Calculated properties

Task: estimate the r²SCAN+rVV10 result for B2O3 (P6_3).
Answer: magnetic moment 0.00 Bohr magnetons per atom

Q: What does DFT-r2SCAN give for K2NaP (P63/mmc)?
A: The magnetic moment is 0.00 Bohr magnetons per atom.

Task: estimate the DFT-r2SCAN result for Bi2GeSe5 (P21/c).
Answer: magnetic moment 0.00 Bohr magnetons per atom

Task: estimate the r²SCAN+rVV10 result for cubic Rb2Te.
Answer: magnetic moment 0.00 Bohr magnetons per atom